DFT results

formula	symmetry	case	functional	remark	result
Mg₂GeO₄	Fddd, no. 70	neutral Mg-site vacancy, 28-atom cell	r²SCAN	-	mean outward relaxation of the nearest neighbours around the defect 0.244 angstrom; displacement d_max of the most displaced host atom 0.489 angstrom
(010)-oriented Ti₃MoC₄ surface	C2/m, no. 12	4.6 Å film	HSE06	doubtful: it includes the strain energy of another functional's geometry	surface formation energy 3.78 J/m2
Mg₂TiSiN₄	Pmn2₁, no. 31	O atom occupying a N lattice site (site 1 of 3), 1 in 16	SCAN	doubtful: it includes the strain energy of another functional's geometry	substitution energy -1.76 eV
V4AlSe8	F-43m	neutral B interstitial, 26-atom cell, from the pure elements	r²SCAN	doubtful: the cells may be in different spin or electronic states, so their differences needn't come from the stated change	formation energy E_f 1.66 eV
(110)-oriented MgPtPdAl surface	F4̄3m, no. 216	13.1 Å film	mBEEF	doubtful: it includes the strain energy of another functional's geometry	surface formation energy 1.29 J/m2
Ta2Nb2Mn	I4/mmm	Ti substituting for Ta, 1 in 10	r²SCAN	-	substitution energy 0.10 eV
Hf₂CoAl₈	P4/mmm, no. 123	-	r²SCAN	-	average DOS within approximately ±0.4 eV of the Fermi level 0.342 states/eV per atom
RbKCa2Sb2	P4mm	Ba substituting for Rb, 1 in 4	PBEsol	-	substitution energy 0.05 eV